Computed values

DFT (PBE) predicts that Y2Sc3AlN6 (space group C2/m) has an enthalpy of formation of -1.58 eV atom⁻¹.

DFT (PBEsol) predicts that monoclinic GePt$_2$Si (space group P2$_1$/m, No. 11) (remark: doubtful: it includes the strain energy of another functional's geometry) has an enthalpy of formation of -0.61 eV atom⁻¹.

DFT (PBEsol) predicts that η2-AlCu (space group C2/m, No. 12) has an enthalpy of formation of -0.25 eV atom⁻¹. In experiments on it, the formation enthalpy is -9.8 kcal/mol (298 K).

WC gives BaBiO2Cl (space group Cmcm) an enthalpy of formation of -2.14 eV atom⁻¹.

PET-MAD-S 1.6 (machine-learned potential) predicts that a freestanding sheet of monoclinic AsGa$_2$I (space group Cm, No. 8) (1 monolayer) (remark: doubtful: it includes the strain energy of another functional's geometry) has an enthalpy of formation of -0.22 eV atom⁻¹.

revPBE+D3(BJ) gives Ba3SrSi4N8 (space group Cm) (remark: doubtful: it includes the strain energy of another functional's geometry) an enthalpy of formation of -1.30 eV atom⁻¹.

PBE+D3(BJ) predicts that monoclinic MgO$_3$Si (space group C2/m, No. 12) (remark: doubtful: it includes the strain energy of another functional's geometry) has an enthalpy of formation of -2.85 eV atom⁻¹. In experiments on Mg2Si2O6 (enstatite, Pbca), the formation enthalpy is -3089.4 kJ/mol, or -3.2019 eV/atom (298 K).

DFT (PBE) gives monoclinic As$_3$Mg$_6$Sb (space group Cm, No. 8) an enthalpy of formation of -0.53 eV atom⁻¹.

PET-OMAD-S (machine-learned potential) predicts that orthorhombic Cd$_4$S$_3$Se$_2$Zn (space group Imm2, No. 44) has an enthalpy of formation of -0.63 eV atom⁻¹.

PET-OMat-S (machine-learned potential) predicts that a freestanding sheet of Hf$_4$SSe$_3$Te$_4$ has an enthalpy of formation of -1.11 eV atom⁻¹.

MACE-MPA-0 (machine-learned potential) gives orthorhombic GeSiW (space group Ibam, No. 72) an enthalpy of formation of -0.14 eV atom⁻¹.

MACE-MPA-0+D3(BJ) (machine-learned potential) predicts that cubic GeHf$_4$O$_{16}$Si$_3$ (space group P$\bar{4}$3m, No. 215) has an enthalpy of formation of -3.00 eV atom⁻¹.

PET-MAD-S 1.6 (machine-learned potential) gives Hf3Zr2C5 (space group R-3m) an enthalpy of formation of -1.09 eV atom⁻¹.

r2SCAN meta-GGA predicts that ScIn2GaO6 (space group R3) (remark: doubtful: it includes the strain energy of another functional's geometry) has an enthalpy of formation of -2.38 eV atom⁻¹.

DFT-LDA gives a freestanding sheet of hexagonal GaInS$_2$ (space group P6$_3$mc, No. 186) (1 monolayer) (remark: doubtful: it includes the strain energy of another functional's geometry) an enthalpy of formation of -0.61 eV atom⁻¹.

DFT (PBE) predicts that orthorhombic O$_4$TaW (space group Cmmm, No. 65) has an enthalpy of formation of -2.16 eV atom⁻¹.

SevenNet-l3i5+D3(BJ) (machine-learned potential) predicts that monoclinic AlSe (space group C2/m, No. 12) has an enthalpy of formation of -0.59 eV atom⁻¹.

WC gives WC-type NNb (space group P$\bar{6}$m2, No. 187) (remark: doubtful: it includes the strain energy of another functional's geometry) an enthalpy of formation of -1.34 eV atom⁻¹. In experiments on NNb (phase not stated), the formation enthalpy is -59 kcal/mol, or -1.28 eV/atom (298 K).

r2SCAN meta-GGA predicts that In5P3Sb2 (space group Cm) has an enthalpy of formation of -0.28 eV atom⁻¹.

DFT (PBEsol) predicts that orthorhombic Ga$_4$PSb$_3$ (space group Amm2, No. 38) has an enthalpy of formation of -0.14 eV atom⁻¹.

DFT (PBEsol) predicts that monoclinic B$_8$CoFe$_6$Ni (space group C2, No. 5) has an enthalpy of formation of -0.44 eV atom⁻¹.

DFT-LDA gives monoclinic CdGe$_2$PbRh$_2$ (space group Cm, No. 8) an enthalpy of formation of -0.17 eV atom⁻¹.

r2SCAN meta-GGA predicts that orthorhombic Ag$_2$CdSc$_3$Sn$_3$ (space group Amm2, No. 38) (remark: doubtful: it includes the strain energy of another functional's geometry) has an enthalpy of formation of -0.45 eV atom⁻¹.

DFT-LDA predicts that PbCaZr2O6 (space group I-42m) has an enthalpy of formation of -3.32 eV atom⁻¹.

MACE-MPA-0+D3(BJ) (machine-learned potential) gives trigonal Al$_2$SSe (space group P3m1, No. 156) an enthalpy of formation of -0.77 eV atom⁻¹.

BLYP predicts that cubic Ag$_2$O (remark: doubtful: it includes the strain energy of another functional's geometry) has an enthalpy of formation of -0.15 eV atom⁻¹. In the lab, it shows a formation enthalpy of -31.1 kJ/mol, or -0.107 eV/atom (298.15 K).

DFT (PBE) gives Li4SrB2O6 (space group P42/mnm) an enthalpy of formation of -2.45 eV atom⁻¹.

DFT (PBE) gives Zr2TiNiSi4 (space group Pm) (remark: doubtful: it includes the strain energy of another functional's geometry) an enthalpy of formation of -0.63 eV atom⁻¹.

PW91 predicts that trigonal GeSi$_2$Sn (space group P3m1, No. 156) (remark: doubtful: it includes the strain energy of another functional's geometry) has an enthalpy of formation of 0.13 eV atom⁻¹.

RPBE gives rhombohedral InO$_3$Ti (space group R3c, No. 161) (remark: doubtful: it includes the strain energy of another functional's geometry) an enthalpy of formation of -1.96 eV atom⁻¹.

MACE-MPA-0 (machine-learned potential) predicts that monoclinic AlIn$_2$N$_5$Sc$_2$ (space group C2/m, No. 12) has an enthalpy of formation of -0.85 eV atom⁻¹.

DFT-LDA gives orthorhombic CoNiSi$_4$ (space group Pmmn, No. 59) (remark: doubtful: it includes the strain energy of another functional's geometry) an enthalpy of formation of -0.58 eV atom⁻¹.